Computed values

| Compound | Space group | Case | Functional | Remark | Result |
|---|---|---|---|---|---|
| TaVAu10 | Imm2, No. 44 | - | DFT-HSE06 | not the ground state; doubtful | volume per atom 17.4 Å³ per atom |
| CuAgAl2O4 | P-6m2 | 1 + 1 superlattice | LAK | doubtful: it includes the strain energy of another functional's geometry | ΔEf -2.30 eV atom⁻¹ |
| Y6AlGaN2 | Fm-3m, No. 225 | - | vdW-DF-cx | - | density of electronic states g(E) within roughly 0.4 eV on either side of the Fermi level 0.377 states/eV per atom; maximum zone-centre vibrational frequency of the computational cell 444.4 cm-1 |
| RuCu2Ag | P3m1, No. 156 | - | DFT-r2SCAN | - | density 10.26 g/cm^3; average nearest-neighbour interatomic distance 2.579 angstrom; length of lattice vector a 2.664 angstrom; c-axis length 8.845 angstrom; mean bond length between the Cu site and its 12 nearest neighbours 2.632 angstrom |
| SrCu3O4 | Cmmm, No. 65 | - | DFT-HSE06 | doubtful: it includes the strain energy of another functional's geometry | ΔEf -1.28 eV atom⁻¹ |
| γ''-NbNi3 | - | +1% uniaxial strain along [110] | DFT-PBEsol | - | lowest Γ-point phonon frequency excluding acoustic modes (imaginary reported as negative) 183.4 cm-1 |
| Mn6N | P-31m, No. 162 | -1.6% biaxial strain in the (0001) plane | DFT-PBEsol | - | theoretical band gap 0.00 eV |
| ScZrN | P-6m2, No. 187 | +1.5% biaxial strain in the (11-20) plane, other dimensions held | DFT-r2SCAN | - | theoretical band gap 0.00 eV |
| PNO | P3_2, No. 145 | - | DFT (LDA) | - | theoretical Eg^dir 5.626 eV |
| BiTeS | C2/m, No. 12 | +3.6% uniaxial strain along [010], other dimensions held | PET-OMAD-S (machine-learned potential) | - | lowest Γ-point phonon frequency excluding acoustic modes (imaginary reported as negative) 25.35 cm-1 |
| Au3InSb2 | I4/mmm, No. 139 | - | DFT-PBEsol | - | density of electronic states g(E) within roughly 0.2 eV on either side of the Fermi level 0.425 states/eV per atom |
| NiPdZn5 | P4/mmm, No. 123 | - | DFT-r2SCAN | - | density 8.215 g/cm^3; average nearest-neighbour interatomic distance 2.486 angstrom; mean bond length between the Pd site and its 12 nearest neighbours 2.731 angstrom |